Simulation summary

Crystal & Space group & System & Theory & Remark & Surface energy [J/m²] \\
\hline
La3Ir2 & No. 148 & (10-10) surface plane & DFT (r2SCAN) & perhaps lowered by a distortion & 0.84 \\